α-quartz SiO2 (space group P3221), C on Si's site next to a vacancy of O, charge -2 by r2SCAN => Bader charge of one O atom 1.4 Å from the defect center -1.38 e, Bader charge of one O atom 1.8 Å from the defect center -1.45 e, Bader charge of one Si atom 1.8 Å from the defect center 2.94 e, Bader charge of one O atom 2.6 Å from the defect center -1.54 e, Bader charge of one O atom 2.8 Å from the defect center -1.63 e, Bader charge of one Si atom 2.9 Å from the defect center 3.21 e